DFT results

1. Ni5Cu (P4/mmm), (110) surface, 5.2 Å film: DFT (PBEsol) surface energy γ 2.57 J/m²
2. BaAg2SiSe2Te2 (C2, #5), (100)-oriented surface, 11.0 Å thick film: DFT (r2SCAN) surface energy γ 0.23 J/m²
3. BaPt3 (R-3m), (10-10) surface, 6.6 Å film: PET-OMat-S (machine-learned potential) surface energy γ 1.31 J/m²
4. HfTiN2 (Pmmn, #59), (010)-oriented surface, 4.4 Å thick film: DFT (r2SCAN) surface energy γ 1.59 J/m²
5. MgY3Ir2RhZn2 (Amm2, #38), (010)-oriented surface, 18.5 Å thick film: DFT (PBEsol) surface energy γ 1.58 J/m²
6. WC-type TaN, (11-20)-oriented surface, 8.8 Å thick film: SevenNet-0 (machine-learned potential) surface energy γ 1.97 J/m²
7. In4AlP4As (I-4m2, #119), (100)-oriented surface, 6.2 Å thick film: HSE03 (remark: doubtful: it includes the strain energy of another functional's geometry) surface energy γ 0.74 J/m²
8. Pd3InSn (C2/m, #12), (100)-oriented surface, 19.4 Å thick film: DFT (r2SCAN) surface energy γ 0.91 J/m²